Computed values

crystal, space group, method, volume [Å³/atom]
orthorhombic Ti3Pb, No. 63, MACE-MPA-0 (machine-learned potential), 18.6